Task: estimate the HSE06-D3(BJ)//r2SCAN+rVV10 result for the etch step (*Si)(*SiH)SiCl2 + HCl(g) → (*Si)SiCl3 + *SiH2 (HCl breaking the Si-Si chain bond; once the site has reacted with 1 HCl) on Si(110) with a single hydrogen atom chemisorbed on each first-layer silicon atom (1.25 nm² surface cell) (remark: r2SCAN+rVV10 missed its lab check on barriers).
Answer: forward barrier from the adsorbed state 1.79 eV

Q: What does r2SCAN+rVV10 with HSE06 band edges give for Au on As's site in monoclinic As2Se3 in P21/c (on the 4e site with 3 Se neighbours at a mean 2.43 Å) (remark: spin-orbit coupling matters here, and is left out; less sure for a partly filled d or f shell)?
A: The (-/2-) double acceptor level above the valence band is 1.41 eV and the (-/2-) double acceptor level below the conduction band is 0.59 eV.

Q: What does RPBE//r2SCAN+rVV10 give for the ligand transfer F* + Si(CH3)3(NMe2) → NMe2* + SiF(CH3)3, which hands NMe2 to a top Al atom (originally bonded to 5 F) on α-AlF3(01-12) at its fivefold site (1.92 nm² cell) (remark: not checked against measurements; the product has a lower form)?
A: The reaction energy from the separated reactants to the separated products is 1.32 eV and the desorption energy of the volatile product is 0.21 eV.

Task: estimate the CCSD(T)//ωB97X-D3(BJ) result for the formation of RhH(SH)Cl(CO) from RhCl(CO) and H<sub>2</sub>S by gas-phase oxidative addition (remark: the same calculation in ωB97M-V missed its lab check on transition metals' reaction enthalpies).
Answer: enthalpy of reaction at 298 K -120.0 kJ/mol

Task: estimate the rev-vdW-DF2 result for the band of the antisymmetric Hf-O stretch of O bonded to four Hf (mixed with the symmetric Hf-O stretch of OH bonded to two Hf; Hf-O stretch of O bonded to C and Hf; one mode per cell) at the reacting site after the step O-H* + Hf(OMe)4 → O-Hf(OMe)3* + MeOH on hydroxylated (-111) face of monoclinic-phase HfO<sub>2</sub> with singly coordinated OH at 2.3 nm⁻² and bridging OH at 2.3 nm⁻² (cell area 1.3 nm²) (remark: such values missed their lab check in r2SCAN+rVV10; the product may have lower forms; less sure, as it couples to atoms that were held).
Answer: harmonic wavenumber 451 cm⁻¹

Task: estimate the LDA result for scandium-doped HfO<sub>2</sub> in the polar Pca2_1 phase, Sc on 6.25% of cation sites with compensating V_O on 1.56% of O sites ((111) film, +2% biaxial strain, Hf<sub>30</sub>Sc<sub>2</sub>O<sub>63</sub> SQS cell, homogeneous polarization switching via Pbcm with O crossing the cation planes) (remark: the same calculation in r2SCAN+rVV10 missed its lab check; real films switch at far lower fields).
Answer: forward intrinsic coercive field (maximum-slope estimate from the switching path) 20.5 MV/cm and homogeneous-switching coercive field from the path's steepest slope, backward 20.5 MV/cm

Task: estimate the HSE06 (relaxed in HSE06) result for interstitial H in amorphous In-W-O with an In/W atomic ratio of 14/1 (number of atoms: 156, sample index: 3, Fermi level: CBM, reference: ½H<sub>2</sub>) (remark: a learned potential made the glass; not checked against measurements).
Answer: defect formation energy at the lowest-energy site, q = +1 -1.52 eV, ΔE<sub>f</sub>(q = -1) at the lowest-energy site, with q = -1 limited to the hydride 0.91 eV and formation energy of a hydroxyl with two nearby trapped electrons at the most stable site in charge state -1 0.33 eV

Task: estimate the rev-vdW-DF2 result for the band of the torsion of OH bonded to Si (one mode per cell) at the reacting site after the step O-MoCl4* + SiH4 → O-MoHCl3* + SiH3Cl (earlier: MoCl5 binds at O-H and loses Cl as HCl) on α-cristobalite SiO2(101) with 4.9 single silanols per nm² (1.6 nm² cell) (remark: not checked against measurements; the product may have lower forms).
Answer: out-of-plane IR intensity per cell 2.9 km/mol

Q: What does G0W0@ωB97X-D3(BJ)//ωB97X-D3(BJ) give for gaseous BPhCl2 (name: dichloro(phenyl)borane)?
A: The binding energy of occupied level 1 counted down from the HOMO, degenerate levels counted once is 9.6 eV, the binding energy of occupied level 2 counted down from the HOMO, degenerate levels counted once is 11.5 eV, the binding energy of occupied level 3 counted down from the HOMO, degenerate levels counted once is 11.6 eV, the binding energy of occupied level 4 counted down from the HOMO, degenerate levels counted once is 11.9 eV, the binding energy of occupied level 5 counted down from the HOMO, degenerate levels counted once is 12.6 eV and the binding energy of occupied level 6 counted down from the HOMO, degenerate levels counted once is 12.8 eV.

Q: What does r2SCAN ΔSCF give for the Ta<sub>Zr</sub>–V<sub>Zr</sub> complex in baddeleyite (zirconium dioxide) (charge -3, atom: O with 2 Zr at 1.93 to 2.01 Å, 2.1 Å from the defect) (remark: such values missed their lab check)?
A: The O 1s BE shift referenced to the same crystallographic site in the pristine host is -1.33 eV, the ΔE<sub>B</sub>(O 1s) relative to the perfect-crystal O site average is -1.56 eV, the initial-state O 1s binding-energy shift with respect to the corresponding site in the pristine crystal is -1.21 eV and the screening contribution to the O 1s binding-energy shift with respect to the corresponding site in the pristine crystal is -0.12 eV.

Task: estimate the PBEsol on r2SCAN geometries result for Sb diffusion by exchange with a vacancy in titanium disilicide (TiSi<sub>2</sub>) in Cmcm (on the Si site, paired with a V_Si, axes a < c < b) (remark: not checked against measurements; activation energies built on it missed their lab check).
Answer: in-plane migration barrier, (010) plane 1.10 eV, upper bound on the migration barrier for three-dimensional diffusion 2.66 eV and highest transition-state energy among the impurity hops, referenced to the ground-state impurity–vacancy complex 0.73 eV

Q: What does B3LYP-D4/C-PCM give for the transition state in the aqueous cleavage of the Mo-N bond of MoO2(OH)-NHMoO2OH (a cluster model of the oxidised surface of a nitride of Mo) by OH⁻ (3 further explicit waters, etchant at 1 mol/L, hydrolysis; at this point: Mo-N breaks)?
A: The distance between the central Mo and the leaving N is 3.207 Å and the modulus of the imaginary frequency ω<sub>i</sub> is 103 cm⁻¹.

Task: estimate the r2SCAN+rVV10 result for the TaN/o-Hf<sub>0.5</sub>Zr<sub>0.5</sub>O<sub>2</sub>/TaN stack in short circuit ((001)-oriented Pca2_1 film, Ta-terminated (111) electrodes) (8 cation planes thick, ordered alloy, rock-salt TaN strained to fit the film, abrupt single-domain model, polarization counted from cubic fluorite, with 1/2 O removed and 1/2 N added for each outermost cation at its top interface, polarized toward the top interface) (remark: not checked against measurements; an electrode reconstructed).
Answer: strain normal to the interface at the film's mid-thickness, taking bulk with the same in-plane lattice as zero 0.2 %

Q: What does r2SCAN give for a Ga atom (bonded to 4 O at 1.81 to 1.90 Å) (the higher in coupling of 2 such) in non-crystalline Ga-Zn oxide of metal composition Ga:Zn = 5:1 (defect-free, melt-quenched sample 7) (remark: such values missed their lab check; a learned potential made the glass)?
A: The C_Q(⁷¹Ga) is 18.6 MHz and the EFG asymmetry parameter η is 0.65.

Task: estimate the transition-state theory on RPBE//r2SCAN+rVV10 result for the reaction AsH2C(CH3)3(g) + CH3* → AsHC(CH3)3* + CH4(g) (exchange with a surface group; the molecule's H atom bonds to the surface group's C atom, and the rest of the molecule stays on the surface) at a surface Al atom on otherwise adsorbate-free AlSb(110) surface (neighbouring Sb site occupied by H, cell area 1.61 nm²) (remark: not checked against measurements).
Answer: common logarithm of the rate constant in s⁻¹ for the adsorbed reactant to cross the barrier at 400 °C 3.4, common logarithm of the rate constant in s⁻¹ for the adsorbed reactant to cross the barrier at 550 °C 5.1 and common logarithm of the rate constant in s⁻¹ for the adsorbed reactant to cross the barrier at 700 °C 6.2

Task: estimate the rev-vdW-DF2 result for an ordered monolayer of the amine C4H11N (R-NH2 → RNH2*, R = butyl) on clean Ir(111) (5.24 molecules/nm², 1 per cell) (remark: not checked against measurements; a thicker slab probably binds a little more strongly).
Answer: reaction energy per molecule relative to the uncoated surface and gas-phase molecules (negative = favorable) -1.26 eV and SAM formation energy per area vs the unfunctionalized surface and gas-phase precursor (favorable when negative) -6.6 eV/nm²

Task: estimate the ωB97X-D3(BJ) result for Rh(C2H4)2Cp + HBr → Rh(C<sub>2</sub>H<sub>4</sub>)<sub>2</sub>Br + CpH (gas phase).
Answer: S(products) − S(reactants) at 298 K and 1 bar 32.9 J/(mol K) and ΔZPVE from reactants to products 7.3 kJ/mol

Task: estimate the r2SCAN result for Fe<sub>Si</sub> in 4H-silicon carbide in P6<sub>3</sub>mc (h configuration on the Si sublattice, M(q = -1) = 5 μ_B, M(q = -2) = 4 μ_B) (remark: one charge would lose its carrier to a band; such values missed their lab check).
Answer: luminescence band width at 0 K for capture of a hole by the defect with charge -2 0.34 eV

Task: estimate the HSE06 ΔSCF on r2SCAN+rVV10 geometries result for an N atom (bonded to 2 C and Si, and to Ga of the surface) of intact adsorbed SiH2(NEt2)2 on amorphous InGaZnO4 with 6.9 OH per nm² (coverage 0.43 per nm²) (remark: its lab check passed, but had no case like this; one small patch, and a learned potential made the glass; the surface is metastable, as it has a lower form; at best metastable, as a reacted form is lower; a bond of the surface opens).
Answer: N 1s BE (vs. E<sub>vac</sub> of the adsorbate-free surface, one-point calibration to experiment) 403.65 eV

Task: estimate the r2SCAN+rVV10 result for the reaction Ca(OCH3)* + CH3OH(g) → Ca(OCH3)2* + H* (on O) at a top Ca atom (originally bonded to 5 O) on bare CaO(100) (1.37 nm² cell) (remark: not checked against measurements).
Answer: reaction energy ΔE for taking up the ligand -1.19 eV

Q: What does LC-ωPBE-D3(BJ)/SMD//B3LYP-D4 give for Ge-H bond cleavage in GeH<sub>2</sub>(SiH<sub>3</sub>)-H (SiGe cluster model) by aqueous NH<sub>2</sub>O⁻ (microsolvated by 3 extra waters, 1 mol/L etchant, associative route) (remark: this method missed its lab check; ωB97M-V's barriers for Ge and SiGe are far above those from measured etch rates)?
A: The largest free energy barrier at 25 °C measured from the reactants or any preceding minimum is 127.3 kJ/mol and the log10 of the Eyring rate constant per bond (s⁻¹) at 25 °C and 1 M etchant is -9.5.

Task: estimate the optB88-vdW//rev-vdW-DF2 result for TaCl<sub>5</sub> on Al-terminated Al<sub>3</sub>Ta(110) with 4.3 I atoms per nm² preadsorbed (surface cell area 1.4 nm²) (remark: the same calculation in rev-vdW-DF2 missed its lab check on clean surfaces).
Answer: E<sub>ads</sub> (negative if bound) -0.91 eV

Q: What does r2SCAN+rVV10 give for the band of the symmetric C-H stretch of CH3 bonded to Si (2 modes per cell) at the reacting site before the step O-H* + O-SiMe2(NMe2)* → (O)2SiMe2* + HNMe2 (earlier: SiMe2(NMe2)2 binds at O-H and loses NMe2 as HNMe2) on hydroxylated α-Al<sub>2</sub>O<sub>3</sub>(0001) surface with 15.3 bridging OH groups per nm² (cell area 1.4 nm²) (remark: not checked against measurements)?
A: The out-of-plane IR intensity per cell is 6.1 km/mol.

Q: What does PBEsol give for the Ge impurity on the (110) surface of molybdenum (Mo) in Im-3m (substitutional Ge on a step-edge Mo site of unreconstructed vicinal (5 4 -1), 11.5 Å wide terraces, one Ge every 8.1 Å along the [1-11] step direction) (remark: converged only to about 0.04 eV)?
A: The work-function shift Δφ with respect to the clean surface is -0.01 eV.

Task: estimate the r2SCAN+rVV10 result for a wurtzite-structured Al<sub>0.86</sub>B<sub>0.14</sub>N(0001) thin film with nitrogen-terminated WN(0001) top and bottom electrodes shorted together (8 cation planes thick, ordered alloy with zigzag chains of the rarer cation, NiAs-type WN strained to fit the film, abrupt single-domain model, at the interface that the polarization points toward) (remark: not checked against measurements; the electrode is strained by up to 5.5%; an electrode reconstructed).
Answer: Al(film)–N(electrode) contacts per unit interface area 17.9 per nm², shortest Al(film)–N(electrode) distance 1.94 Å, avg. contact length, film Al to electrode N 2.11 Å, Al(film)–W(electrode) contacts per unit interface area 10.8 per nm², shortest Al(film)–W(electrode) distance 2.94 Å and avg. contact length, film Al to electrode W 3.19 Å

Task: estimate the r2SCAN+rVV10 result for one Ar atom in a-GeO<sub>2</sub> (most stable location in one simulation box, center-to-nearest-atom distance in undisturbed glass: 3.38 Å, shortest contact: Ar···O 3.39 Å) (remark: not checked against measurements; a learned potential made the glass).
Answer: solution energy (relative to the free gas, negative if bound) -0.26 eV and zero-point energy (ZPE) contribution to the energy of solution 0.01 eV

Task: estimate the RPBE//rev-vdW-DF2 result for RhCl(CO)<sub>2</sub> on Rh(211) with 5.6 preadsorbed Cl atoms per nm² (surface cell area 1.07 nm²) (remark: the same calculation in rev-vdW-DF2 missed its lab check on clean surfaces; the layer rearranges into a higher form than its reference, and a lower one may exist; an adsorbed state may be short-lived; it may split as it lands).
Answer: coverage-induced change in adsorption energy from the clean surface (positive if weaker) 1.68 eV

Task: estimate the rev-vdW-DF2 on r2SCAN+rVV10 geometries result for the reaction Te-O + NH3 → Te-NH2 + H-O of one molecule with one Te-O bond in a-TeO<sub>2</sub> (attack at the Te of one TeO4 unit, 1.99 Å bond taken as typical, leaving O shared by 2 Te with a bridging angle of 123°) (remark: barely checked against measurements; a learned potential made the glass; other bonds change too; probably about 0.2 eV too low, to judge by coupled cluster on molecules; includes the molecule's move from another atom, where it may react more easily; the attacked bond doesn't fully break).
Answer: barrier height from the molecule's lowest-energy configuration adjacent to the bond 1.47 eV

Task: estimate the r2SCAN result for an In atom (bonded to 6 O at 2.06 to 2.52 Å) in amorphous indium gallium zinc oxide with an atomic ratio of In:Ga:Zn = 1:4:1 (defect-free, melt-quenched sample 4) (remark: such values missed their lab check, which had only other elements; a learned potential made the glass).
Answer: ¹¹⁵In C_Q -164 MHz and EFG asymmetry parameter η 0.74

Q: What does r2SCAN+rVV10 give for adsorbed WF<sub>6</sub> on bare Re(0001) (non-dissociative adsorption, θ = 0.95 nm⁻²) (remark: partly dissociated, with a bond stretched by over 18%; at best metastable, as a reacted form is lower in r2SCAN+rVV10)?
A: The adsorbate net charge from Bader analysis is -1.30 e and the change in work function on adsorption (ΔΦ) is 0.79 eV.

Task: estimate the ωB97X-D3(BJ) result for the protolytic cleavage of a ligand from ReF<sub>6</sub> by CH<sub>3</sub>CH(CH<sub>3</sub>)OH yielding Re(CH<sub>3</sub>CH(CH<sub>3</sub>)O)F<sub>5</sub> and HF in the gas phase.
Answer: newly formed Re–O bond distance in product 1 1.77 Å, Mayer bond order of the new Re-O bond in the first product 1.41, Re Hirshfeld charge (first product) 0.85 e, r(H–F) for the bond formed in the second product 0.93 Å and H-F Mayer BO (bond formed, product 2) 0.97

Q: What does HSE06 on r2SCAN geometries give for heavily Tl-doped 4H-SiC (P6_3mc) with 2.78% substitution on the C sublattice (1.3×10²¹ cm⁻³) (r2SCAN cell dimensions of the dopant-free crystal, periodic neutral dopants, h site 4-fold coordinated by Si, local point group 3m, spin-orbit effects excluded) (remark: not checked against measurements)?
A: The theoretical E<sub>g</sub> (undoped host) is 3.137 eV.